Task: estimate the r2SCAN+rVV10 result for ZnPS3 on GaS.
Answer: interface dipole energy -0.018 eV

Q: What does r2SCAN+rVV10 give for I41md tantalum phosphide (001) on a P-1 HZO (001) [baddeleyite (001)] substrate?
A: The interface dipole potential is -0.16 eV.

Task: estimate the r2SCAN+rVV10 result for Pmmn Ag3Sn(100) on C2/c ZnSiO3(100).
Answer: interface dipole potential 0.26 eV

Task: estimate the r2SCAN+rVV10 result for P21/c Co2Al9 (101) on a P42/nmc zirconia (101) substrate.
Answer: interface dipole potential 0.12 eV

Task: estimate the r2SCAN+rVV10 result for Pn-3m cuprous oxide (111) on a R3m Sb2TeSe2 (0001) substrate.
Answer: interface dipole potential 0.61 eV

Task: estimate the r2SCAN+rVV10 result for P6/mmm scandium diboride (0001) on a P6322 SrTa4O11 (10-12) substrate.
Answer: interface dipole potential 0.79 eV

Q: What does r2SCAN+rVV10 give for P63/mmc Ti2AlN (0001) on a Pnna bismuth tantalate (100) substrate?
A: The interface dipole potential is 1.54 eV.

Task: estimate the r2SCAN+rVV10 result for P63/mmc nickel antimonide (0001) on a P42/nmc zinc phosphide (101) substrate.
Answer: interface dipole potential 0.32 eV

Task: estimate the r2SCAN+rVV10 result for Pm-3m potassium manganese fluoride (110) on a Pnma gadolinium scandate (001) substrate.
Answer: interface dipole potential 0.67 eV

Q: What does r2SCAN+rVV10 give for Fd-3m MgCu2 (111) on a P-62m CaAgAs (10-10) substrate?
A: The interface dipole potential is 0.79 eV.

Q: What does r2SCAN+rVV10 give for R-3m LaSb5O12 (10-14) on a R-3 magnesium titanate (10-14) substrate?
A: The interface dipole potential is 1.23 eV.

Task: estimate the r2SCAN+rVV10 result for Im-3m molybdenum (110) on an Im-3 iridium triantimonide (110) substrate.
Answer: interface dipole potential 0.16 eV